Computed values

We ran r²SCAN+U on Ca4NiFeMo2O12 [P-1] and found that its magnetic moment per atom is 0.0 Bohr magnetons per atom.
When RuO4 [I-43m] is calculated with DFT (r2SCAN), the magnetic moment per atom is 0.0 Bohr magnetons per atom.